First-principles data

- HgIn, (11-20) film, about 7 Å thick: LDA vacuum work function 4.42 eV
- Ti2CrN3 [Immm], (001) surface, 4.4 Å film: PBEsol vacuum work function 3.60 eV